Q: What does SG4 give for Hg4ZnSe2Te3 in R3m?
A: The heat of formation is -0.17 eV atom⁻¹.